DFT results

| Crystal | Space group | Functional | Elastic constant C<sub>44</sub> [GPa] | Poisson's ratio (Voigt–Reuss–Hill average) | Hardness (Vickers, empirical estimate) [GPa] | Longitudinal acoustic velocity (polycrystalline average) [km s⁻¹] | v<sub>t</sub> (polycrystal) [km s⁻¹] | Debye temperature Θ<sub>D</sub> from the average sound velocity [K] |
|---|---|---|---|---|---|---|---|---|
| Ge2Si3C3Sn2 | P3m1 | MACE-MPA-0 (machine-learned potential) | 29.31 | 0.343 | 5.479 | 5.579 | 2.729 | 353.9 |